Simulation summary

Crystal & Functional & Remark & N-H bond length within the adsorbate [Å] \\
\hline
surface-bound Mo(NH)Br$_{2}$ on (001)-oriented, Mo/N-terminated beta-phase Mo$_{2}$N & rev-vdW-DF2 & some starts fell apart, so it may be short-lived & 1.03 \\
CHNH(ads) on CoAl(110) with Al/Co termination & rev-vdW-DF2 & - & 1.03 \\
Ta(NH)I$_{5}$_ad on N-term. ε-TaN(10$\bar{1}$1) & rev-vdW-DF2 & a pose with a barely broken bond is lower; some starts fell apart, so it may be short-lived & 1.06 \\
Ti(NH)F(ads) on TiN(100) with N/Ti termination & rev-vdW-DF2 & - & 1.02 \\